DFT results

1. Ba3MgZn5Sb6 (P31m): r²SCAN energy of mixing ΔE_mix (reference states: BaZn2Sb2 and BaMg2Sb2, both in space group P-3m1) 4.686 meV per atom